{"formula": "orthorhombic La2MgZnSe5", "sg": "#36", "xc": "DFT (r2SCAN)", "hole mass along the b-axis [m_0]": 0.44, "m*h,∥c [m_0]": 1.1, "hole effective mass along the a axis [m_0]": 1.4}
{"formula": "BaNiZn", "sg": "Pnma", "xc": "DFT (r2SCAN)", "spectral width of the hyperbolic regime [eV]": 0.00, "interband ε2 averaged over 800–2500 nm": 30}
{"formula": "tetragonal Y4ZrPd15", "sg": "#123", "xc": "DFT (r2SCAN)", "shortest Pd–Pd bond length [Å]": 2.80, "shortest Zr–Pd bond length [Å]": 2.80, "shortest Y–Pd bond length [Å]": 2.87}
{"formula": "monoclinic La3Al4Si2", "sg": "#12", "xc": "DFT (r2SCAN)", "400–700 nm absorption cross section per volume of a sphere in water in the small-particle limit [μm²/μm³]": 16, "700–1350 nm absorption cross section per volume of a sphere in water in the small-particle limit [μm²/μm³]": 4.4}
{"formula": "tetragonal SrIrZnSn2", "sg": "#129", "xc": "DFT (r2SCAN)", "mass density [g/cc]": 8.28}
{"formula": "orthorhombic UPt2", "sg": "#63", "xc": "DFT (r2SCAN)", "N_6d(EF) of U in states/(eV·U atom)": 0.33, "N_5f(EF) of U in states/(eV·U atom)": 1.09, "N_5d(EF) of Pt in states/(eV·Pt atom)": 0.11}
{"formula": "orthorhombic La2RhZn5", "sg": "#63", "xc": "DFT (r2SCAN)", "shortest Zn–Zn bond length [Å]": 2.50, "shortest Rh–Zn bond length [Å]": 2.55, "shortest La–Rh bond length [Å]": 3.03, "shortest La–Zn bond length [Å]": 3.10}
{"formula": "Ag2VF7", "sg": "C2/c", "xc": "DFT (r2SCAN)", "mh* (2° from a*) [m_0]": 1.8, "hole mass along the b-axis [m_0]": 8.8, "m* of holes at 2° from the c-axis [m_0]": 17}